Simulation summary

According to PBEsol on HSE06 geometries, B at the C position next to P at the Si position in β-SiC (3C polytype, charge +1, spin 1/2, about Cs symmetry, nucleus: B with 1 P at 1.86 Å and 3 Si at 1.95 to 2.02 Å, part of the defect and with the most spin) (remark: probably depends on the cell's size) has an a_iso(¹¹B) of 8.35 MHz, a dipolar hyperfine coupling T of ¹¹B (A∥ = a_iso + 2T) of 14.6 MHz, a nuclear quadrupole coupling constant of ¹¹B of 1.01 MHz and a N↑ − N↓ in the atom's Voronoi cell of 0.212 electrons.

At the r²SCAN+rVV10 level, the band of the torsion of OH bonded to Si (one mode per cell) at the reacting site after the step O-H* + O-MoOCl3* → (O)2MoOCl2* + HCl (earlier: MoOCl4 binds at O-H and loses Cl as HCl) on a-SiO2 with 4.1 surface OH sites per nm² (A_cell = 1.5 nm²) (remark: such values missed their lab check in r2SCAN+rVV10; one small patch, and a learned potential made the glass; the product may have lower forms; less sure, as it couples to atoms that were held) shows a harmonic wavenumber of 475 cm^-1 and a harmonic wavenumber with deuterium substituted for hydrogen of 363 cm^-1.

According to RPBE-D3//r²SCAN+rVV10, SiH2(NEt2)2 adsorbed on Ge(100)-(2×1), with one H on each dimer atom (non-dissociative adsorption, θ = 0.39 nm⁻²) (remark: not checked against measurements) has an adsorption energy, negative when adsorption is favourable of -0.54 eV.

At the HSE06 hybrid DFT level, Tc on Sn's site in rutile SnO2 [P42/mnm] (charge +2, spin 1/2, about D2h symmetry, nucleus: Tc with 6 O at 1.89 to 1.93 Å, part of the defect and with the most spin) (remark: not checked against measurements) shows a quadrupole coupling constant CQ of ⁹⁹Tc of -27.7 MHz and an asymmetry parameter of the electric-field-gradient (EFG) tensor of 0.89.

According to RPBE, a Ga dangling bond (backed by three N) near the interface of SiO2 on the polar faces of Al0.25Ga0.75N (0.6 Å into the Al0.25Ga0.75N from interface 1, the metal face, (0001), of Al0.25Ga0.75N against SiO2, total charge 0, reaction: among the atoms of Ga-H + H2O, a step that breaks Ga-H, Ga-O and O-H and forms Al-O, Ga-O and H-H) (remark: one path at one site in one model; may include a change elsewhere in the stack; not checked against measurements) has an energy of reaction (final minus initial state) of 0.87 eV.

At the HSE06-D3(BJ)//r²SCAN+rVV10 level, the etch step (*N)2(*NH)Si(SH) + HF(g) + H2O(g) → (*N)2SiF(SH) + *NH2 + H2O(g) (HF breaking the Si-N back bond (to *NH), with H2O as the proton's relay) on β-Si3N4(0001) with 6.0 × 10¹⁴ NH2/cm² and 6.0 × 10¹⁴ NH/cm² (1.50 nm² slab model) (remark: r2SCAN+rVV10 missed its lab check on barriers; a higher saddle may lie on the way; a proton is already shared or passed in the adsorbed state; the path runs on past a lower adduct) shows an energy barrier from the adsorbed reactants to the transition state of 2.24 eV and a maximum energy increase from any state to any later state along the reaction path, counting desorption of 2.69 eV.

At the r²SCAN+rVV10//rev-vdW-DF2 level, the reaction TaH3Cp2* → TaH3(Cp)* + (Cp)* on N-terminated ε-TaN(10-11) (remark: the same calculation in rev-vdW-DF2 missed its lab check; it probably has a faster way to split) shows a transition-state energy referenced to the vapor-phase reactant of -3.30 eV.

At the r²SCAN on HSE06 geometries level, La at the Hf position next to Nb at the Hf position in baddeleyite-type HfO2 (charge +1, spin 1/2, about C1 symmetry, nucleus: Hf with 7 O at 2.02 to 2.22 Å, 2.22 Å from the atom with the most spin) shows a N↑ − N↓ in the atom's Voronoi cell of -0.004 electrons.

According to PBEsol on rescaled r²SCAN geometries, a free-standing 1.47 nm thick (0001) film of Ta2N [P-3m1] (9 atomic layers, both faces Ta-terminated and cut 1.26 Å above the next N layer) has a N(EF) of 0.403 states/(eV atom).

At the ωB97M-V//r²SCAN+rVV10 level, the reaction Ga* + 3 F* + 2 CO(g) → Ga vacancy + GaF3(CO)2(g) at a top Ga atom (originally bonded to 5 F) on 5-coordinated surface site of GaF3 (01-12) (A = 2.01 nm² per surface cell) (remark: not checked against measurements) shows an overall reaction energy per atom removed of 3.71 eV.

At the r²SCAN + T-matrix and Boltzmann transport level, Pt on Al's site in α-Al2O3 [R-3c] (charge -3, Pt relaxed off the site, no free-carrier scattering, averaged over directions) (remark: this method missed its lab check on dopants that give free carriers; the defect's scattering is probably a little low; may not be converged in the phonon mesh) shows a lattice thermal conductivity κL (300 K, 1e17 defects/cm³) of 39.4 W m⁻¹ K⁻¹, a 300 K lattice thermal conductivity at a defect density of 1E18 cm-3 of 38.8 W m⁻¹ K⁻¹, a phonon contribution to the thermal conductivity at 300 K with 1 × 10¹⁹ defects per cm³ of 34.3 W m⁻¹ K⁻¹ and a κph (T = 300 K, N_def = 1 × 10²⁰ cm⁻³) of 20.0 W m⁻¹ K⁻¹.

According to r2SCAN meta-GGA, an In atom (bonded to 5 O; 3.00 Å from the defect) at interstitial H (charge -1; as a hydroxyl; nearest metals Zn at 2.4 Å, Zn at 2.7 Å, In at 2.7 Å, In at 2.9 Å and In at 2.9 Å) in amorphous 3:1:1 indium-gallium-zinc oxide (remark: not checked against measurements; a learned potential made the glass; metals trap two of the electrons, and in HSE06 such forms are almost never as stable as charge +1; includes a lasting rearrangement of the glass; without the cell's charged background, about 0.2 eV higher per unit of positive charge; with the core hole its sign may differ) has an initial-state indium 1s core-electron binding energy minus its mean value in the film without defects of 0.00 eV and an In 1s binding energy shift in the initial-state approximation, relative to the same atom without the defect of 0.10 eV.

According to rev-vdW-DF2//r²SCAN+rVV10, the ligand transfer F* + TiCl4 → Cl* + TiFCl3, which hands Cl to a top Ca atom (originally bonded to 7 F) on (111) facet of CaF2 (A = 1.52 nm² per surface cell) (remark: not checked against measurements) has an adsorption energy E_ads prior to reaction, with negative values for exothermic adsorption of -0.84 eV, an energy change of reaction, separated reactants to products after desorption of -0.32 eV, a reaction energy from the separated reactants to the adsorbed products, before desorption of -1.13 eV and a desorption energy of the gaseous reaction product of 0.81 eV.

At the LC-ωPBE-D3(BJ)/SMD//B3LYP-D4 level, the oxidation of Si(OH)3-H at its Si-H bond by HF-containing aqueous H2O2 (stepwise oxidation by 1 molar preassociated etchant with 3 added explicit waters) (remark: this method missed its lab check; the change with temperature is unreliable) shows a log10 of the pseudo-first-order Eyring rate constant per bond in s⁻¹ at 80 °C and 1 mol/L preassociated etchant of -8.5.

At the HSE06 ΔSCF on r²SCAN geometries level, C at the O position next to Sr at the Zr position in m-ZrO2 (charge +2, on the O site with 3 Zr at 2.05 to 2.16 Å, atom: C with 2 O at 1.31 to 1.32 Å and 2 Zr at 2.36 to 2.64 Å, part of the defect) (remark: such values missed their lab check) shows a C 1s core-level binding energy shift relative to interstitial C in charge state +4 of -3.82 eV.

At the r²SCAN on r²SCAN+rVV10 geometries level, a Mo atom (bonded to 2 O and 2 Cl, and to 2 O of the surface) of intact adsorbed MoO2Cl2 on amorphous Ta2O5 with 4.7 OH per nm² (coverage 0.79 per nm²) (remark: one small patch, and a learned potential made the glass; the surface is metastable, as it has a lower form; less sure, as electrons probably drifted into a level that the hole pulls down) shows a Bader charge on Mo in the core-hole state, including the charge of the hole of 2.29 e and a core-hole-induced increase in the adsorbate's Bader electron count (overestimates CT) of 0.45.

According to DD-RSH-CAM, Re at the Hf position in ordered Hf0.5Zr0.5O2 [No. 4] (chemically ordered alloy) (remark: spin-orbit coupling matters here, and is left out; less sure for a partly filled d or f shell; a charge may not be stable) has a transition level ε(+3/+2) measured from the VBM of 2.09 eV, a transition level ε(+3/+2) measured down from the CBM of 4.63 eV, a transition level ε(+2/+1) measured from the VBM of 2.32 eV and a transition level ε(+2/+1) measured down from the CBM of 4.40 eV.

At the optB88-vdW//rev-vdW-DF2 level, Al-terminated D023-ZrAl3(110) covered by a NH adlayer (lateral cell area: 1.47 nm²) (remark: not checked against measurements) shows an E_f per adsorbate at 0.7 nm⁻² (average, referenced to NH3(g) and H2(g)) of -1.19 eV, an E_f per adsorbate at 2.0 nm⁻² (average, referenced to NH3(g) and H2(g)) of -1.17 eV, an E_f per adsorbate at 4.1 nm⁻² (average, referenced to NH3(g) and H2(g)) of -1.14 eV, an E_f per adsorbate at 6.1 nm⁻² (average, referenced to NH3(g) and H2(g)) of -1.11 eV, an E_f per adsorbate at 8.2 nm⁻² (average, referenced to NH3(g) and H2(g)) of -1.07 eV and an E_f per adsorbate at 10.2 nm⁻² (average, referenced to NH3(g) and H2(g)) of -1.04 eV.

According to HSE06 on r²SCAN geometries, an O atom (bonded to 1 Ga and 2 Zn; to 2 Ga and 2 Zn without the defect; 2.28 Å from the defect) at an O vacancy (charge 0; the missing O was bonded to 2 Ga and 1 Zn; nearest metals Ga at 1.2 Å, Ga at 1.6 Å, Zn at 2.5 Å, Ga at 3.1 Å and Ga at 3.3 Å) in amorphous Ga-Zn oxide (Ga:Zn = 5:1) (remark: such values missed their lab check; a learned potential made the glass) has a ¹⁷O quadrupole coupling constant (C_Q) of 4.08 MHz.

At the PBEsol on HSE06 geometries level, Tc at the In position in bixbyite In2O3 (charge +3, spin 1/2, on the In site with 6 O at a mean 2.19 Å, about C2 symmetry, nucleus: In with 6 O at 2.10 to 2.39 Å, 3.92 Å from the atom with the most spin, mean of 2 alike) (remark: the isotropic part lacks core polarization) shows a ¹¹⁵In isotropic hyperfine constant of 17.6 MHz and an axial component of the ¹¹⁵In hyperfine tensor, (A∥ − a_iso)/2 of 0.84 MHz.

According to HSE06 on r²SCAN geometries, InAlP2 (space group P-4m2) with 12.5% of the In atoms replaced by Si (1.4×10²¹ cm⁻³) (ordered alloy, periodically repeated neutral dopants, lattice constants fixed at the undoped r2SCAN values, no SOC) (remark: this method missed its lab check) has an optical effective mass for E ∥ c (pure host, rigid bands, equal electron count) of 0.365 m_0 and a free-carrier optical mass for light polarized perpendicular to c (rigid-band host, equal electron concentration) of 0.487 m_0.

According to r²SCAN+rVV10, the reaction Si-O + HCl → Si-Cl + H-O of one molecule with one Si-O bond in amorphous SiOₓ with x = 1.5 (modelled as Si44O66) (at one 1.66 Å bond picked for a low transition state, with the attacked Si bonded to 2 O and 2 Si, and the leaving O to 2 Si at an angle of 145° to the bond) (remark: the glass is a bond-switching model; rough, as the saddle's unstable mode wasn't resolved) has a zero-point energy (ZPE) contribution to the transition state energy, referenced to the isolated molecule and the empty glass of 0.11 eV.

According to rev-vdW-DF2//r²SCAN+rVV10, the reaction 1/2 Br2(g) → Br(surface) on initially clean Ag(111) after adsorption of 4.6 Br atoms per nm² (A = 0.86 nm² per surface cell) (remark: r2SCAN+rVV10 missed its lab check) has a mean reaction energy between zero coverage and this coverage of -1.63 eV and a mean reaction energy between 3.5 nm⁻² and this coverage of -1.66 eV.

According to PBEsol ΔSCF on r²SCAN+rVV10 geometries, a Hf atom (bonded to 4 Cl, and to 5 Cu of the surface) of intact adsorbed HfCl4 on bare Cu(100) (coverage 0.99 per nm²) (remark: not checked against measurements; less sure for a transition metal in a compound) has a XPS chemical shift of Hf 4f7/2 vs. Hf bonded to 4 Cl in HfCl4(g) (adsorbate-free surface work function added) of -3.48 eV.

At the LAK on r²SCAN geometries level, a Zn atom (bonded to 4 O; 2.14 Å from the defect) at an O vacancy holding one H (charge +1; as H on metal; the missing O was bonded to 1 Ga and 2 Zn; nearest metals Ga at 1.8 Å, Zn at 1.9 Å, Zn at 2.1 Å, Zn at 2.9 Å and Ga at 3.3 Å) in amorphous 2:1:3 indium-gallium-zinc oxide (remark: such values missed their lab check; a learned potential made the glass) shows a ⁶⁷Zn NQCC (C_Q) of 17.1 MHz.

At the ωB97M-V/C-PCM//B3LYP-D4 level, the Ge-O bond-breaking reaction in wet etching of Ge silicate by aqueous H3PO4 (cluster model GeF3-OSi(OH)3) (associative pathway, 3 additional explicit waters, etchant concentration 1 mol/L) (remark: this method missed its lab check; in ωB97M-V/SMD it lies below a neighboring minimum, so is no barrier from that side) shows a Gibbs free energy change at 25 °C from the separated reactants to transition state 4 (H-transfer step) of -48.2 kJ/mol and a ΔG‡ of TS5 measured from the separated reactants (H-transfer step, 25 °C) of -40.3 kJ/mol.

At the B3LYP-D4/C-PCM with 12 explicit outer waters level, aqueous [VF(OH)3(H2O)2]⁻ (octahedral, triplet) shows a V–F bond length (avg.) of 1.971 Å, a mean V–OH bond distance of 1.968 Å, a V–water bond distance (avg.) of 2.159 Å, a number of H-bonds donated to outer-shell waters of 5 and a no. of H-bonds accepted from outer H₂O of 6.

At the HSE06 on r²SCAN+rVV10 geometries level, P [No. 64] (black-P-type (axes a < c < b), uniaxial tensile stress along [001]) (remark: the same calculation in r2SCAN+rVV10 missed its lab check) shows an ideal tensile strength, estimated at r2SCAN+rVV10's peak strain of 10.6 GPa.

At the binary-encounter-Bethe (BEB) theory on G0W0 levels//ωB97X-D3(BJ) level, gaseous iPrCpH (name: 1-isopropylcyclopentadiene) (remark: not checked against measurements) shows a total electron-impact ionization cross section at 70 eV of 21.2 Å², a total electron-impact ionization cross section at 100 eV of 20.5 Å², a total electron-impact ionization cross section at 200 eV of 16.1 Å², a total electron-impact ionization cross section at 500 eV of 9.33 Å² and a total electron-impact ionization cross section at 1000 eV of 5.63 Å².

According to r²SCAN on PBEsol geometries, randomly distributed Ta_Rh substitutional defects in Rh [No. 225] (defect-to-lattice-site ratio 2.9:100) has a N(EF) of 1.1 states/(eV atom).

According to RPBE//rev-vdW-DF2, MoBr4(g) + 12 SiH2Cl2(g) → MoSi2(s) + 8 SiHCl3(g) + 2 SiBr2(g) + 8 H2(g) (remark: this method missed its lab check, putting depositions too far uphill) has a reaction energy (electronic) of -0.66 eV, a reaction Gibbs energy at 200 °C with all gaseous species at partial pressures of 1 bar of -3.17 eV, a reaction Gibbs energy at 300 °C with all gaseous species at partial pressures of 1 bar of -3.61 eV and a reaction Gibbs energy at 400 °C with all gaseous species at partial pressures of 1 bar of -4.07 eV.

At the r2SCAN meta-GGA level, a freestanding 1.14 nm thick membrane with (001) surface orientation, made of TaP [No. 109] (asymmetric slab of 8 atomic layers, ordered Cl adlayer (9 atoms/nm²) on the Ta-terminated top surface) shows a DOS(EF) normalised by the number of atoms in the conductor of 0.307 states/(eV atom).